First-principles data

formula & symmetry & case & functional & remark & isotropic ²⁷Al HFCC [MHz] & axial hyperfine coupling constant b of ²⁷Al with A∥ = a + 2b [MHz] \\
\hline
α-Al2O3 & R-3c & Si on Al's site next to a vacancy of Al, charge -1, spin 1/2, about C1 symmetry, nucleus: Al with 6 O at 1.83 to 1.97 Å, 1.87 Å from the atom with the most spin & r2SCAN on HSE06 geometries & the isotropic part lacks core polarization & -22.5 & 1.02 \\
2H-aluminum nitride & - & vacancy–vacancy complex ($\mathrm{V_{N}}$–$\mathrm{V_{Al}}$), charge +3, spin 3/2, about Cs symmetry, nucleus: Al with 4 N at 1.87 to 1.88 Å, 1.88 Å from the atom with the most spin & HSE06 hybrid DFT & a state with opposed spins is lower; the ground state is unsure; the isotropic part lacks core polarization & -10.4 & 0.43 \\